crystal  space group  theory  average DOS within approximately ±0.4 eV of the Fermi level [states/eV per atom]
Au3AsSe4  I-42m  DFT-LDA  0.491